Computed values

crystal, symmetry, system, functional, remark, result
β-Si3N4, P63/m, "P on Si's site next to interstitial H, net spin 1 μB at charge -1 and 0 μB at charge -2", HISS, it has rearranged away from the named sites; one charge is never the lowest (negative U); this method missed its lab check, (−1/−2) level relative to the valence band maximum 4.72 eV; (−1/−2) level's depth below the conduction band minimum 1.91 eV
substitutional Si on the In site in freestanding InSe monolayer, -, -, r2SCAN+rVV10 + SOC, "a shallow level, mostly set by the cell's size; depends on the cell's size; such values missed their lab check", "(+1/0) level relative to the valence band maximum 1.66 eV; (+1/0) level's depth below the conduction band minimum 0.39 eV; Fermi-level position of the +1/0 charge-state transition, with the vacuum level as zero -4.58 eV"
corundum (Al₂O₃), -, "point defect Rh_Al, net spin 1 μB at charge -1 and 2 μB at charge -2", HISS, this method missed its lab check, (−1/−2) level relative to the valence band maximum 6.77 eV; (−1/−2) level's depth below the conduction band minimum 2.67 eV
ordered Ge₀.₂₅Si₀.₇₅, "P4̄m2, #115", "point defect Au_Si, an ordered alloy, on the 2g site with 2 Si + 2 Ge neighbours at a mean 2.38 Å", G0W0 from r2SCAN + r2SCAN relaxation energies, "spin-orbit coupling matters here, and is left out; less sure for a partly filled d or f shell; not converged with the cell's size; not checked against measurements", (0/−1) level relative to the valence band maximum 0.69 eV
wurtzite CdSe, P63mc, B on Cd's site, DD-RSH-CAM + a hydrogenic model with r2SCAN's band mass, "spin-orbit coupling matters here, and is left out; this method missed its lab check", (+1/0) level relative to the valence band maximum 2.09 eV; (+1/0) level's depth below the conduction band minimum 0.02 eV
C, Fd-3m, "B on C's site next to B on C's site, in its lowest form at each charge", DD-r2SCAN, the pair may not be bound, (−1/−2) level relative to the valence band maximum 2.91 eV; pressure coefficient of ε(-1/-2) − E_V 0 meV/GPa; pressure derivative of the (-1/-2) level depth below the conduction-band minimum 6 meV/GPa
3C-SiC, -, point defect Nb_C, DD-RSH-CAM, a less sure level; less sure for a partly filled d or f shell; a charge may not be stable, (+3/+2) level relative to the valence band maximum 0.72 eV; (+3/+2) level's depth below the conduction band minimum 1.73 eV; (+2/+1) level relative to the valence band maximum 0.86 eV; (+2/+1) level's depth below the conduction band minimum 1.58 eV
alpha-quartz SiO₂, -, point defect Nb_Si, G0W0 from r2SCAN + r2SCAN relaxation energies, less sure for a partly filled d or f shell; the host's gap may be too narrow; not converged with the cell's size; not checked against measurements, (+1/0) level relative to the valence band maximum 5.69 eV
substitutional Ir on the Mo site in freestanding 2H-MoSe₂ monolayer, -, -, rev-vdW-DF2, such values missed their lab check, "(+2/+1) level relative to the valence band maximum -0.44 eV; (+2/+1) level's depth below the conduction band minimum 1.94 eV; Fermi-level position of the +2/+1 charge-state transition, with the vacuum level as zero -5.98 eV; (+1/0) level relative to the valence band maximum 0.57 eV; (+1/0) level's depth below the conduction band minimum 0.92 eV; Fermi-level position of the +1/0 charge-state transition, with the vacuum level as zero -4.96 eV"
F on S's site in free-standing monolayer 1T-HfS2, -, -, dielectric-dependent range-separated hybrid r2SCAN, "a shallow level, mostly set by the cell's size; depends on the cell's size; such values missed their lab check", "(+1/0) level relative to the valence band maximum 2.41 eV; (+1/0) level's depth below the conduction band minimum 0.65 eV; Fermi-level position of the +1/0 charge-state transition, with the vacuum level as zero -5.09 eV"
diamond cubic Si, -, "Au_Si–In_Si center, net spin 2 μB at charge 0 and 1 μB at charge -1", DD-r2SCAN, the spin is unsure, (0/−1) level relative to the valence band maximum 0.65 eV; (0/−1) level's depth below the conduction band minimum 0.50 eV
substitutional Sn on the O site in freestanding SnO monolayer, -, -, dielectric-dependent range-separated hybrid r2SCAN, the same atoms are lower as another defect; an unsure charge correction; such values missed their lab check, "(+2/+1) level relative to the valence band maximum 1.15 eV; (+2/+1) level's depth below the conduction band minimum 4.47 eV; Fermi-level position of the +2/+1 charge-state transition, with the vacuum level as zero -5.91 eV"
anatase TiO₂, -, point defect Be_Ti, r2SCAN with HSE06 band edges, the host's gap is unsure; the carriers probably lie mostly on the host's atoms, (+4/+1) level relative to the valence band maximum 1.03 eV; (+4/+1) level's depth below the conduction band minimum 2.60 eV
sinoite (Si₂N₂O), -, "F_O–v_N center, in its lowest form at each charge", DFT (r2SCAN), not checked against measurements, (−1/−2) level relative to the valence band maximum 4.30 eV; pressure coefficient of ε(-1/-2) − E_V 32 meV/GPa; pressure derivative of the (-1/-2) level depth below the conduction-band minimum 35 meV/GPa
N₂ substituting for S in freestanding monolayer 2H-WS₂, -, -, hybrid DFT (HSE06), the same atoms are lower as another defect; a charge is only barely stable; such values missed their lab check, "(0/−1) level relative to the valence band maximum 2.29 eV; (0/−1) level's depth below the conduction band minimum 0.07 eV; Fermi-level position of the 0/-1 charge-state transition, with the vacuum level as zero -3.82 eV"
added Al atom in a-SiCN:H (H content 21 at.%), -, mean over cells' lowest sites, DFT (r2SCAN), not checked against measurements; the glass is a bond-switching model; the guest binds to a flaw of the glass in some cells; an electronic state is unsure, (+1/0) level relative to the valence band maximum 1.00 eV